Computed values

formula; symmetry; functional; remark; result
monoclinic ordered ZnSnS1.5Se0.5; Cm; N12; -; harmonic mean of the directional hole effective masses 0.912 m_0
monoclinic Y2H2TeSe3; Pm; rVV10; doubtful; harmonic mean of the directional hole effective masses 0.447 m_0
hexagonal CuAgK2Te2; P-6m2; r²SCAN; -; harmonic mean of the directional hole effective masses 0.192 m_0
K2TlVSe4; I-42m; r²SCAN; -; harmonic mean of the directional hole effective masses 0.999 m_0
cubic Sr3PBr3; Pm-3m; TASK; -; harmonic mean of the directional hole effective masses 0.553 m_0
triclinic GaInCdTe2S2; P1; r²SCAN; -; harmonic mean of the directional hole effective masses 0.322 m_0
Ca3BeN2O; P4/mmm; mTASK; -; harmonic mean of the directional hole effective masses 0.800 m_0
orthorhombic ordered Mg0.5Cd0.25Zn0.25Te0.25Se0.75; Pmm2; GGA-PBEsol; doubtful; harmonic mean of the directional hole effective masses 0.324 m_0
tetragonal InCuCl4; I-4; r2SCAN+D3(BJ)+SOC; doubtful; harmonic mean of the directional hole effective masses 7.091 m_0
orthorhombic Ag2MgSiS4; Pmn2_1; HLE16; -; harmonic mean of the directional hole effective masses 1.266 m_0
tetragonal strontium selenogallate (SrGa2Se4); I422; r2SCAN+D4; -; "harmonic mean of the directional hole effective masses 0.708 m_0; highest phonon frequency at q = 0 for the cell used in the calculation 291.7 1/cm"
tetragonal AgRbCs4O2Te; P4/mmm; r²SCAN; doubtful; harmonic mean of the directional hole effective masses 1.714 m_0